Calculated properties

SiH3Cl adsorbed on amorphous HfO2 with 6.7 OH per nm², coverage 0.84 per nm², reacted: split into SiH3 (on O) and Cl (on Hf), 1 Si-Cl bond opened
functional: rev-vdW-DF2//r2SCAN+rVV10
remark: not checked against measurements; one small patch, and a learned potential made the glass; other products may be lower
reactive adsorption energy from the gas (negative if exothermic): -1.40 eV

HCl adsorbed on hydroxylated rutile SnO2(110), with 4.7 terminal OH and 4.7 bridging OH per nm², coverage 0.78 per nm², reacted: split into Cl (unbound) and H (on O), 1 Cl-H bond opened
functional: RPBE-D3//r2SCAN+rVV10
remark: not checked against measurements; depends on the slab's thickness; other products may be lower
reactive adsorption energy from the gas (negative if exothermic): -0.58 eV

ClF3 adsorbed on bare Si(100), with buckled dimers (p(2×2)), coverage 0.85 per nm², reacted: split into Cl (on Si) and 3 × F (on Si), 3 Cl-F bonds opened
functional: HSE06-D3//r2SCAN+rVV10
remark: the same calculation in r2SCAN+rVV10 missed its lab check
reactive adsorption energy from the gas (negative if exothermic): -14.98 eV

atomic S adsorbed on α-cristobalite SiO2(101) with 4.9 single silanols per nm², coverage 0.61 per nm², reacted: SOH (with OH from the surface, on Si)
functional: rev-vdW-DF2//r2SCAN+rVV10
remark: the same calculation in r2SCAN+rVV10 missed its lab check; other products may be lower
reactive adsorption energy from the gas (negative if exothermic): -1.64 eV

MoF₆(ads) on clean Ru(0001), coverage 0.99 per nm², reacted: split into MoF5 (on Ru) and F (on Ru), 1 Mo-F bond opened
functional: rev-vdW-DF2
remark: the same calculation in r2SCAN+rVV10 missed its lab check; other products may be lower
reactive adsorption energy from the gas (negative if exothermic): -1.97 eV

Sn(NMe2)4 adsorbed on Ge(100)-(2×1), with one Cl on each dimer atom, coverage 0.78 per nm², reacted: split into SnC6H18N3Cl (with Cl from the surface, unbound) and C2H6N (on Ge), 1 Sn-N bond opened
functional: rev-vdW-DF2//r2SCAN+rVV10
remark: not checked against measurements; other products may be lower
reactive adsorption energy from the gas (negative if exothermic): -1.16 eV

bare m-ZrO₂(1̄11) with adsorbed MoO₂Cl₂, coverage 0.75 per nm², reacted: split into MoO2Cl (on O and Zr) and Cl (on Zr), 1 Mo-Cl bond opened
functional: rev-vdW-DF2//r2SCAN+rVV10
remark: not checked against measurements; other products may be lower
reactive adsorption energy from the gas (negative if exothermic): -2.68 eV

SiCl₂(ads) on clean Mo(110), coverage 0.89 per nm², reacted: split into Si (on Mo) and 2 × Cl (on Mo), 2 Si-Cl bonds opened
functional: r2SCAN+rVV10
remark: this method missed its lab check; other products may be lower
reactive adsorption energy from the gas (negative if exothermic): -5.90 eV

HBr adsorbed on hydroxylated wurtzite ZnO(10-10), with 3.0 terminal OH, 3.0 bridging OH and 3.0 H2O per nm², coverage 0.75 per nm², reacted: split into Br (unbound) and H (on O), 1 Br-H bond opened
functional: RPBE-D3//r2SCAN+rVV10
remark: not checked against measurements
reactive adsorption energy from the gas (negative if exothermic): -1.25 eV

SF₄ adsorbed on the clean anatase TiO₂(101) surface, coverage 0.86 per nm², reacted: split into SF3 (on O) and F (on Ti), 1 S-F bond opened
functional: r2SCAN+rVV10
remark: not checked against measurements
reactive adsorption energy from the gas (negative if exothermic): -1.17 eV

SiMeCl3 adsorbed on bare α-Al2O3(0001), coverage 0.73 per nm², reacted: split into SiCH3Cl2 (on Al and O) and Cl (on Al), 1 Si-Cl bond opened
functional: ωB97M-V//r2SCAN+rVV10
remark: not checked against measurements; other products may be lower
reactive adsorption energy from the gas (negative if exothermic): -2.50 eV

PH₃ + bare TiN(111) (Ti-terminated) system, coverage 1.08 per nm², reacted: split into PH (on Ti) and 2 × H (on Ti), 2 P-H bonds opened
functional: r2SCAN+rVV10
remark: this method missed its lab check; the slab's magnetism is unchecked; the slab's magnetism is probably much exaggerated; other products may be lower
reactive adsorption energy from the gas (negative if exothermic): -5.24 eV